According to CCSD(T)//PBE0-D3(BJ), the gas-phase reaction GaH2(OiPr) → GaH2(OH) + propene (remark: not checked against measurements) has a reaction enthalpy at 298 K of 56.5 kJ/mol.
At the rev-vdW-DF2 + harmonic transition-state theory level, H diffusing outward at the Ru(10-10) surface (neglecting tunneling effects, 1.4 hydrogen atoms per square nanometer, reaching the best surface site from the best buried site no deeper than 2.15 Å) shows a log10 of the rate constant in s⁻¹ (200 °C) of 11.2, a log10 of the rate constant in s⁻¹ (300 °C) of 11.5 and a log10 of the rate constant in s⁻¹ (400 °C) of 11.8.
At the hybrid DFT (HSE06) level, a substitutional Tc impurity at the Ga site in monoclinic InGaZnO4 in P2/m (cation-ordered structure, lowest-energy configuration for each charge state) (remark: not checked against measurements) shows a relaxation volume (charge 0) of 7.0 Å³.
According to DFT (PBEsol), the band of the Si-O stretch of OH bonded to Hf and Si (mixed with the motion of the slab's own bonds; one mode per cell) at the reacting site before the step O-HfCl3* + H2O → O-HfCl2(OH)* + HCl (earlier: HfCl4 binds at O-H and loses Cl as HCl) on α-cristobalite SiO2(101) with 4.9 single silanols per nm² (1.6 nm² cell) (remark: not checked against measurements; less sure, as it couples to atoms that were held) has an infrared intensity (per cell, field normal to the surface) of 31 km/mol.
At the PBE0-D3(BJ)//ωB97X-D3(BJ) level, electron-impact ion-pair formation from gas-phase NiCl2(OH2) producing NiCl2⁻ and H2O⁺ (remark: not checked against measurements) shows a thermochemical threshold energy at 0 K of 10.31 eV.
According to ωB97M-V//ωB97X-D3(BJ), the gas-phase DEA reaction e⁻ + MgCl → Mg + Cl⁻ (remark: not checked against measurements) has a thermochemical threshold energy at 0 K of -0.53 eV.
At the r²SCAN on r²SCAN+rVV10 geometries level, the reaction Si-CH3 + H2 → Si-H + CH4 of one molecule with one Si-CH3 bond in OSG (SiCOH) with one methyl group per three Si atoms (modeled as Si30C10O55H30) (for the bond that gave the lowest TS in the search) (remark: barely checked against measurements; the glass is a bond-switching model; probably about 0.2 eV too low, to judge by coupled cluster on molecules) shows an activation barrier (from the molecule's lowest state beside the bond) of 2.52 eV.
According to PBE0-D3(BJ)//ωB97X-D3(BJ), the gas-phase dissociative electron attachment e⁻ + GeMe3(OCH2CF3) → GeMe2(OCH2CF3)⁻ + CH3 (remark: not checked against measurements) has a thermochemical threshold energy at 0 K of 1.49 eV.
According to a collision-limit estimate on r²SCAN-D4//PBE0-D3(BJ), the gas-phase reaction Ta(NEt)Cl3 → Ta(NEt)Cl2 + Cl (remark: not checked against measurements) has a log10 of an upper bound on the high-pressure rate constant in s⁻¹ (200 °C) of -35.5, a log10 of an upper bound on the high-pressure rate constant in s⁻¹ (300 °C) of -26.3 and a log10 of an upper bound on the high-pressure rate constant in s⁻¹ (400 °C) of -19.9.
At the r²SCAN+rVV10 level, a C atom (in C2H8NSi; bonded to 3 H and N; one of 2 alike) of reacted SiH3(NMe2) (split into C2H8NSi (on Co and Si) and H (on Co and Si)) on adsorbate-free (111) surface of CoSi2 with Si/Co/Si as its top three atomic layers (surface coverage 0.91 nm⁻²) (remark: other products may be lower) shows a bond length C-H of 1.09 Å, a bond length C-N of 1.48 Å and a height above the adsorbate-free surface's top heavy atom of 2.8 Å.
At the r²SCAN+rVV10//rev-vdW-DF2 level, CCHCH2CHCCH2CH2CO adsorbed on Ir(111) (remark: the same calculation in rev-vdW-DF2 missed its lab check) shows a formation energy (against CH4(g), H2O(g) and H2(g)) of 6.81 eV.
At the DFT (r2SCAN) level, Ge on Al's site in RuAl in Pm-3m shows a relaxation volume (216-site supercell) of 0.0 Å³, a distance from the defect atom to the nearest Ru atom of 2.55 Å and a Bader charge of the Ge defect atom of 0.24 e.
According to transition-state theory on r²SCAN+rVV10 with PBEsol's prefactor, a single Rh adatom at an W-substituted A-type step of Rh(111), with every second edge atom replaced by W (remark: this method missed its lab check on barriers; the slab's magnetism may be an artefact; the added element's arrangement is assumed) has a rate per path of hopping on the terrace (25 °C) of 2e+08 s⁻¹, a rate per path of hopping on the terrace (100 °C) of 1.3e+09 s⁻¹, a rate per path of hopping on the terrace (250 °C) of 1.1e+10 s⁻¹ and a rate per path of hopping on the terrace (400 °C) of 3.7e+10 s⁻¹.
At the r²SCAN+rVV10 level, substitutional Bi on the Se site in freestanding 2H-MoSe2 monolayer (remark: not checked against measurements) shows a formation energy when neutral (from solid Bi and solid Se) of 2.30 eV.
According to PBE0-D3(BJ)//ωB97X-D3(BJ), the gas-phase dissociation MgH(vinyl) → MgH + C2H3 (remark: not checked against measurements) has a bond dissociation energy at 0 K of 2.88 eV.
At the hybrid DFT (HSE06) level, missing O atom with 2 H atoms added, near the boundary of amorphous Al2O3 on amorphous InGaZnO4 (d_int = 1.2 Å (in a-Al2O3, from interface #1)) (remark: one site in one model; includes a wider rearrangement of the stack; a lower structure may be missing; the passivant doesn't stay bonded at the defect; its depth differs with its charge; not checked against measurements) shows a binding energy (positive if bound) relative to 2 free H atoms (charge +2 before and after) of 4.67 eV and a binding energy (positive if bound) relative to 2 free H atoms (Fermi level at the CBM of amorphous InGaZnO4) of 4.67 eV.
At the DFT (r2SCAN) level, a stack of nitrided SiO2 on Si(001) (interface ID: 2) (remark: one small model of the interface; the same calculation in HSE06 missed its lab check) shows a valence band offset (VBM of Si less that of amorphous SiO2) of 3.19 eV and a conduction band offset (CBM of amorphous SiO2 less that of Si) of 2.41 eV.
At the transition-state theory on r²SCAN+rVV10 level, an adsorbed Ru monomer on O-modified Cu(111) (¼ ML O) (remark: not checked against measurements; the adatom is metastable, as it's lower once it enters or rearranges the surface; a lower route may have been missed; the added element's arrangement is assumed) shows a rate per path of hopping in the easiest direction (25 °C) of 1.4e-09 s⁻¹, a rate per path of hopping in the easiest direction (100 °C) of 3.5e-05 s⁻¹, a rate per path of hopping in the easiest direction (250 °C) of 3.8 s⁻¹ and a rate per path of hopping in the easiest direction (400 °C) of 2400 s⁻¹.
At the r²SCAN with HSE06 band edges level, a substitutional In impurity at the Si site in zinc-blende Ge0.5Si0.5 (under the most favourable growth conditions for the dopant, Δμ_In = 0 eV and Δμ_Si = 0 eV relative to the elemental phases) (remark: not checked against measurements) shows a formation energy with Fermi level at valence band top (charge 0) of 1.15 eV, a formation energy with Fermi level at valence band top (charge -1) of 1.30 eV and a formation energy with Fermi level in mid gap of 0.75 eV.
At the CCSD(T)//ωB97X-D3(BJ) level, gaseous AsOCl3 (name: trichlorooxoarsenic) (remark: not checked against measurements) shows a vertical ionization energy of 11.47 eV, an adiabatic ionization energy of 10.74 eV, a vertical electron affinity of 1.22 eV, an adiabatic electron affinity of 2.64 eV and an anion vertical detachment energy of 3.95 eV.
At the HISS level, Bi on Ge's site next to a vacancy of Ge in diamond-cubic Ge in Fd-3m (net spin 1 μB at charge -2 and 0 μB at charge -3) (remark: such values missed their lab check) shows a relaxation energy (charge -2, from the geometry of charge -3) of 0.07 eV, a Huang Rhys factor (charge -2, from the geometry of charge -3) of 6.7, an effective phonon energy (charge -2, along the -2/-3 configuration coordinate) of 11 meV, a relaxation energy (charge -3, from the geometry of charge -2) of 0.10 eV, a Huang Rhys factor (charge -3, from the geometry of charge -2) of 8.4 and an effective phonon energy (charge -3, along the -2/-3 configuration coordinate) of 12 meV.
According to DFT (PBEsol), O-deficient, La-doped monoclinic Hf0.5Zr0.5O2 (P21/c), 6.25% of cation sites holding La and 1.56% of O sites empty for charge neutrality (in-plane lattice fixed to the polar phase's (001) plane at -2% biaxial strain, most stable orientation of this phase, one Hf15Zr15La2O63 special quasirandom structure) (remark: not checked against measurements) has a mean static permittivity (at fixed strain) of 19.2, a static permittivity normal to the film (at fixed strain, with its long axis along the film's normal and its twofold axis in the film's plane) of 16.7, a mean optical permittivity of 5.16, a lowest principal static permittivity (at fixed strain) of 16.4, a middle principal static permittivity (at fixed strain) of 20.2 and a highest principal static permittivity (at fixed strain) of 21.1.
At the ωB97M-V//ωB97X-D3(BJ) level, the gas-phase dissociation TiCl3(NEtMe)⁻ → TiCl2(NEtMe) + Cl⁻ (remark: not checked against measurements) shows a dissociation energy at 0 K of 2.71 eV.
According to r²SCAN+rVV10, one Ag adatom on freestanding intact graphene with the in-plane lattice expanded by 4% biaxially (remark: not checked against measurements) has a barrier to pass through the sheet from where it lands of 9.80 eV.